Simulation summary

hafnium disulphide, nanosheet, +3% uniaxial strain in its plane, at right angles to a shortest lattice vector by PBEsol -> strain energy 7.457 meV/atom, uniaxial stress (tension positive) 2.310 N/m
hexagonal molybdenum ditelluride, +1% uniaxial strain along [11-20] by rev-vdW-DF2 -> strain energy 0.838 meV/atom, axial stress under uniaxial loading (tensile positive) 1.099 GPa
BaPbSn2O6 (space group P4/mmm), +3.6% shear strain between [110] and [001] by PBEsol -> strain energy 4.684 meV/atom, τ 3.109 GPa
ordered In0.25Ga0.75Sb (space group P3m1), -3% biaxial strain in the (0001) plane by PBEsol -> strain energy 18.96 meV/atom, avg. in-plane stress (+ = tension) -3.545 GPa
hexagonal boron nitride, +1.5% biaxial strain in the (0001) plane, other dimensions held by LDA -> strain energy 13.23 meV/atom, avg. in-plane stress (+ = tension) 15.85 GPa
wurtzite zinc sulphide (space group P6_3mc), +1.5% uniaxial strain along [1-100] by Stillinger-Weber (force field) -> strain energy 0.801 meV/atom, axial stress under uniaxial loading (tensile positive) 0.887 GPa
TaWAl10 (space group P312), -2.4% uniaxial strain along [11-20] by EAM (force field) -> strain energy 2.064 meV/atom, axial stress under uniaxial loading (tensile positive) -1.680 GPa
Sn4Ge3Si5 (space group Cm), +1% biaxial strain in the (100) plane by PBEsol -> strain energy 1.591 meV/atom, avg. in-plane stress (+ = tension) 1.000 GPa